First-principles data

rev-vdW-DF2 predicts that Ta substituting for one Ni atom in the outermost layer of the ferromagnetic Ni(111) surface has a height h of Ta above the top atoms of the bare surface of 0.11 Å, a displacement Δr of Ta from its nominal lattice site of 0.11 Å, a minimum Ta–Ni interatomic distance of 2.49 Å, a Bader charge of the tantalum atom of 1.10 e, a change in slab magnetic moment Δμ of -4.4 μ_B and a largest shift in a host atom's position of 0.05 Å.